DFT results

Pd<sub>3</sub>Zr (space group I4/mmm), Zr<sub>Pd</sub><sup>0</sup> center (site 2 of 2), 32-atom cell
functional: HSE06
near-Fermi-level density of states (DOS, window half-width ≈ 0.4 eV): 0.314 states/eV per atom